First-principles data

compound & space group & case & theory & result & measured \\
\hline
TiRu$_2$OsAl$_2$ & P4/mmm, No. 123 & - & DFT (r2SCAN) & density 9.98 g/cm³; energy above competing phases 3 meV/atom; cohesive energy 6.18 eV/atom; states at Fermi level 0.65 per eV per atom & - \\
MgAl2GeN4 & P21 & - & DFT (r2SCAN) & density 3.89 g/cm³; cohesive energy 5.14 eV/atom & - \\
EuHg7Zn8Se8S8 & R3m & - & r2SCAN+rVV10 & density 6.32 g/cm³; energy above competing phases 113 meV/atom; cohesive energy 2.73 eV/atom & - \\
ScAlO$_3$ (scandium orthoaluminate) & P6$_3$cm, No. 185 & - & DFT (r2SCAN) & density 3.90 g/cm³; energy above competing phases 13 meV/atom; cohesive energy 6.79 eV/atom & ScAlO3 (perovskite, Pnma): density = 4.28 g/cm³ \\
V$_3$Ge$_2$C$_2$ & P6$_3$/mmc, No. 194 & NM calculation & DFT (r2SCAN) & density 6.42 g/cm³; cohesive energy 5.68 eV/atom; states at Fermi level 0.576 per eV per atom & - \\
Zn$_2$VN$_3$ & Cmc2$_1$, No. 36 & - & DFT (r2SCAN) & density 5.40 g/cm³; energy above competing phases -125 meV/atom; cohesive energy 4.26 eV/atom & - \\
TaRe$_3$N$_6$ & P6$_3$/mcm, No. 193 & - & DFT (r2SCAN) & density 12.42 g/cm³; energy above competing phases 84 meV/atom; cohesive energy 6.23 eV/atom; states at Fermi level 0.58 per eV per atom & - \\
BaCa$_7$Nb$_8$F$_{48}$ & P1, No. 1 & - & DFT (r2SCAN) & density 2.93 g/cm³; energy above competing phases 43 meV/atom; cohesive energy 5.34 eV/atom & - \\